Simulation summary

HSE06 gives Sb$_\text{Au}$ in A15 AuTa$_3$ (space group No. 223) (sublattice concentration 1/16) a density of states within about 0.4 eV of the Fermi level of 0.826 states/eV per atom.

r²SCAN gives C$_\text{N}$ in AgIrBa$_2$N (space group No. 123) (sublattice concentration 1/6) a density of states within about 0.4 eV of the Fermi level of 0.379 states/eV per atom.

PBEsol gives Pd$_\text{Ni}$ in L21 Ni$_2$MgSb (sublattice concentration 1/16) a density of states within about 0.4 eV of the Fermi level of 0.462 states/eV per atom.

HSE06 predicts that neutral In$_\text{Pt}$ (site 2 of 4) in InPt$_9$Ti$_2$ (space group No. 123) (24-atom simulation cell) has a density of states within about 0.4 eV of the Fermi level of 0.352 states/eV per atom.

LDA predicts that Al$_6$Ba$_5$ (space group No. 187) has a density of states within about 0.4 eV of the Fermi level of 0.704 states/eV per atom.

HISS predicts that P$_\text{S}$ (site 4 of 4) in W$_3$TaS$_8$ (space group No. 44) (sublattice concentration 1/16) has a density of states within about 0.4 eV of the Fermi level of 0.170 states/eV per atom.

HSE06 predicts that Pt substituting for Ir in Mg5IrPd4 (space group P4/mmm) (1 in 4) has a density of states within about 0.4 eV of the Fermi level of 0.220 states/eV per atom.

r²SCAN predicts that Pt$_\text{Ir}$ in NiIrScMg (space group No. 216) (sublattice concentration 1/8) has a density of states within about 0.4 eV of the Fermi level of 0.427 states/eV per atom.